## Ge1 Sb2 Se2 Te2 in R3m, 2D sheet, 1 layer thick
rev-vdW-DF2 results
formation energy: 0.0 eV/atom

## orthorhombic CrVO4, (110) slab, t_film = 13.9 Å
PBE results
average distance from each atom to its closest neighbor: 1.747 Å
slab thickness d between the centres of the outermost atoms: 12.22 Å
closest atom–atom distance: 1.669 Å